{"formula": "In4AuNi2", "sg": "R-3m, #166", "case": "(10-11) surface plane, 7.2 Å thick", "xc": "DFT (PBEsol)", "vacuum work function [eV]": 4.11}
{"formula": "Ga2CuPtCa", "sg": "I-4m2, #119", "case": "(100) surface plane, 4.1 Å thick", "xc": "vdW-DF-cx", "vacuum work function [eV]": 3.51}
{"formula": "AuCa6Sb2", "sg": "P-62m, #189", "case": "(10-10) surface plane, 21.3 Å thick", "xc": "DFT (PBEsol)", "vacuum work function [eV]": 2.78}
{"formula": "LaMg3", "sg": "P63/mmc, #194", "case": "(0001) surface plane, 10.5 Å thick", "xc": "DFT (r2SCAN)", "vacuum work function [eV]": 3.31}